DFT results

1. amorphous HfO2 with 6.7 OH/nm², reaction Hf(NMe2)4 → HfC8H24N4(H)* (in which the surface's O-H bond parts, with what it took from the surface in brackets; Hf(NMe2)4 = tetrakis(dimethylamido)hafnium) at a full inhibitor layer of butyltrihydroxysilane (bound by Si(nBu)(OH)3 + OH* → SiC4H11O3* + H2O; 4.2 per nm²), less one molecule per cell,, surface cell area 1.19 nm², p = 10 Pa: transition-state theory on optB88-vdW//r2SCAN+rVV10 (remark: not checked against measurements; from a constrained structure, not a true saddle; one patch of a glass that a learned potential made; the reference layer relaxed to a lower form; with estimated vibrations) log10[k(250 °C)/s⁻¹] for the adsorbed precursor state reacting 7.2
2. (2×1) oxygen-covered Mo(110) surface (½ ML in threefold sites), reaction [C6H5N]H* + Ru(EtCp)2 → [C6H5N]Ru(EtCp)* + EtCpH (Ru(EtCp)2 = bis(ethylcyclopentadienyl)ruthenium) at a full inhibitor layer of aniline (bound by aniline → C6H6N* + ½ H2; 3.9 per nm²), surface cell area 1.82 nm², p = 10 Pa: transition-state theory on r2SCAN+rVV10 (remark: not checked against measurements; from a constrained structure, not a true saddle; the final products' energy is unknown; with estimated vibrations) lg(r_net / s⁻¹) per site, competing pathways excluded, T = 150 °C -63.0, lg(r_net / s⁻¹) per site, competing pathways excluded, T = 250 °C -51.2, lg(r_net / s⁻¹) per site, competing pathways excluded, T = 350 °C -43.1